Calculated properties

crystal; symmetry; theory; enthalpy of mixing ΔH_mix from the R-3m end members PtS2 and PtSe2 [meV/atom]
PtSeS; P2/m, monoclinic; rev-vdW-DF2; 4.623